compound; system; theory; remark; result
SiO2(101) (α-cristobalite) with a surface hydroxyl density of 4.9 nm⁻² in the form of single silanols; "etch step (*NH)2(*O)SiF + CH3F(g) → (*NH)(*O)SiF2 + *NH(CH3) (CH3F breaking the Si-N back bond; NH in place of two of the site's O neighbours), 1.63 nm² cell"; rev-vdW-DF2//r²SCAN+rVV10; not checked against measurements; "adsorption energy before reaction (negative if bound) -0.44 eV; reaction energy (from the separated reactants to the product) 0.27 eV; reaction energy (from the separated reactants to the product, at the best site found) -0.33 eV"
otherwise hydrogen-covered silicon (001)-(2×1) surface with SB steps in the rebonded configuration; reaction H2O(g) → OH* + H* (dissociative adsorption) at the two atoms of the upper terrace's last dimer (bare Si and bare Si), 4.73 nm² cell; rev-vdW-DF2//r²SCAN+rVV10; not checked against measurements; "adsorption energy before reaction (negative if bound) -0.59 eV; reaction energy (from the separated reactants to the product) -2.47 eV"